Simulation summary

We ran DFT-PBEsol on the (010) surface plane of monoclinic magnesium scandium selenide (MgSc5Se6) (space group C2/m, monoclinic) (film 5.7 angstroms in thickness) and found that its work function is 3.07 eV.
We ran vdW-DF-cx on orthorhombic TaAsSe (space group Immm, orthorhombic) and found that its average volume per atom is 19.0 Å³ per atom.